Calculated properties

aqueous [Ti(C6H5O3)(OH)3(H2O)], distorted octahedral, singlet, ligand bound by 1 carbonyl O and 1 phenolic O; ligand, in any protonation state: maltolate | ωB97M-V/SMD//B3LYP-D4 with no outer waters | Wiberg bond order from Ti to the ligand's phenolic O: 0.57 | Wiberg bond order from Ti to the ligand's carbonyl O: 0.35 | lowest Ti–OH Wiberg bond index: 0.91 | max. WBI(Ti–OH): 0.94 | titanium–water Wiberg bond order (WBO): 0.21